Simulation summary

DD-r2SCANH gives Pb substituting for Al in LiCd2AlSe4 (I-4) (1 in 5) (remark: doubtful) a calculated widest gap near the Fermi level of 1.055 eV.
r2SCAN meta-GGA gives WRh₅(101̄0) surface (P6̄2m, No. 189) (thickness t = 4.1 Å) a mean distance to the nearest neighbour of 2.570 Å, a distance between the film's outermost nuclei of 2.560 Å and a shortest distance between two atoms of 2.524 Å.
rVV10 predicts that BiIn₃Sb₂Te₉ (Cm, No. 8) has a volume of 33.7 Å³ per atom.
SevenNet-l3i5 (machine-learned potential) gives In₂BSb₃(100) surface (I4̄m2, No. 119) (thickness t = 4.2 Å) a surface energy of 0.31 J/m².
HSE03 predicts that Ta₇PbW₈ (C2/m, No. 12) (two dopants in close proximity) has a density of states within about 0.4 eV of the Fermi level of 0.518 states/eV per atom.
HSE06 hybrid DFT gives Sc incorporated on the Y sublattice in LaY₂Ir₇Cu₂ (C2/m, No. 12) (1 out of 6) a substitution energy of 0.16 eV.
rMS-RPBEl gives Cd substituting for Ga in Ti4GaSiC2 (P-6m2) (1 in 4) (remark: doubtful: it includes the strain energy of another functional's geometry) a substitution energy of 1.14 eV.
HISS predicts that Pd₈AuIn₂(001) surface (C2/m, No. 12) (thickness t = 12.1 Å) (remark: doubtful: it includes the strain energy of another functional's geometry) has a surface energy of 1.44 J/m².